Calculated properties

hexagonal La2O3 [P-3m1], Hf on La's site next to N on O's site, charge +1, spin 1/2, on the O site with 6 La at a mean 2.73 Å, about C1 symmetry, nucleus: La with 6 O at 2.36 to 2.77 Å and 1 N at 2.65 Å, 2.65 Å from the atom with the most spin / r2SCAN on HSE06 geometries (remark: this charge is never the stable one; the isotropic part lacks core polarization) / ¹³⁹La Fermi contact hyperfine coupling 160 MHz / lanthanum-139 axial hyperfine parameter b (with A∥ = a + 2b) 41.7 MHz